Calculated properties

Compound, System, Functional, Remark, IAO partial charge on Ge in the ground state [e]
GeO₂/Ge(001) stack, Ge atom (bonded to 4 O at 1.72 to 1.89 Å; 2.3 Å from the defect's centre; 2.2 Å into the amorphous GeO2 from the interface) at interstitial H (charge +1; 0.1 Å into the amorphous GeO2 from the interface) in a stack, DFT-HSE06, one small model of the interface, 1.66